Computed values

Strontium at the silver position in GaInCuAgTe$_4$ [I$\bar{4}$] (in the growth environment that most promotes this defect) was studied in r2SCAN+rVV10 with HSE06 band edges, where its formation energy ΔE$_f$ with the Fermi level at the center of the bandgap equals 1.75 eV.

The Al_Ca–Ca_Al double antisite in grossite (Al$_4$CaO$_7$) (charge: 0) was studied in r2SCAN, where its antisite pair formation energy (nearby sites) equals 3.60 eV.

Within r2SCAN with HSE06 band edges, antisite vanadium on the scandium sublattice in scheelite-type VScO$_4$ [I4$_1$/a] (in the growth environment that most promotes this defect) is found to have a formation energy ΔE$_f$ with the Fermi level at the center of the bandgap of 0.90 eV.

Holmium at the copper position in copper oxide Cu$_2$O$_3$ [Fdd2] (in equilibrium with the competing phases the host would decompose into) was studied in r2SCAN with HSE06 band edges, where its formation energy ΔE$_f$ with the Fermi level at the center of the bandgap equals 1.41 eV.

The (210) face of bismuth manganese tin oxide BiMnSnO$_6$ [P4$_2$nm] (terminated by 4 O over O, BiMnSnO (out of BiMnSnO$_2$) and 3 O) was studied in r2SCAN, where its workfunction equals 6.31 eV.

Within r2SCAN with HSE06 band edges, a tungsten interstitial defect in rhombohedral AlF$_3$ is found to have a no. of unpaired electrons for defect charge +5 of 1, a no. of unpaired electrons for defect charge +4 of 2, a no. of unpaired electrons for defect charge +3 of 3, a no. of unpaired electrons for defect charge +2 of 2, a no. of unpaired electrons for defect charge +1 of 1 and a no. of unpaired electrons for defect charge -1 of 1.

Carbon at the aluminum position paired with lanthanum at the aluminum position in corundum (Al$_2$O$_3$) was studied in HSE06 (remark: C_Al–La_Al(-4) has rearranged away from the named sites; the host may rearrange around C_Al–La_Al(-4); C_Al–La_Al(-4) may not be converged; C_Al–La_Al(-5) can rearrange into a lower defect; C_Al–La_Al(-5) has rearranged away from the named sites; the host may rearrange around C_Al–La_Al(-5); C_Al–La_Al(-5) may not be converged), where its charge-state transition level (5-/4-) referenced to the VBM equals 6.75 eV and its charge-state transition level (5-/4-) under the CBM equals 1.35 eV.

Within HSE06, a randomly substituted solid solution of MgSiP$_{0.233}$As$_{1.767}$ [I$\bar{4}$2d] is found to have a computed energy band gap of 1.81 eV.

An oxygen interstitial in reidite (ZrSiO$_4$) [I4$_1$/a] was studied in r2SCAN with HSE06 band edges, where its charge-state transition level (+/2+) referenced to the VBM equals 0.62 eV, its charge-state transition level (+/2+) under the CBM equals 5.36 eV, its charge-state transition level (0/+) referenced to the VBM equals 1.20 eV, its charge-state transition level (0/+) under the CBM equals 4.78 eV, its charge-state transition level (2-/0) referenced to the VBM equals 3.10 eV and its charge-state transition level (2-/0) under the CBM equals 2.88 eV.

Within r2SCAN, cadmium at the gallium position paired with oxygen at the phosphorus position in zincblende GaP [F$\bar{4}$3m] is found to have an association energy (Cd$_\text{Ga}^{-}$ + O$_\text{P}^{+}$ → (Cd$_\text{Ga}$–O$_\text{P}$)$^{0}$, > 0 is attractive) of 1.14 eV and an association energy (Cd$_\text{Ga}^{-}$ + O$_\text{P}^{-}$ → (Cd$_\text{Ga}$–O$_\text{P}$)$^{2-}$, > 0 is attractive) of 0.28 eV.

A hydrogen interstitial defect in strontium bismuth oxide Sr$_2$Bi$_2$O$_5$ [P2$_1$/m] was studied in DD-RSH-CAM (remark: further charges may be stable), where its charge-state transition level (-/+) referenced to the VBM equals 3.48 eV and its charge-state transition level (-/+) under the CBM equals 0.58 eV.

Within r2SCAN with HSE06 band edges, tungsten at the niobium position in foordite Nb$_2$SnO$_6$ is found to have a no. of unpaired electrons for defect charge +1 of 0.00 and a no. of unpaired electrons for defect charge 0 of 1.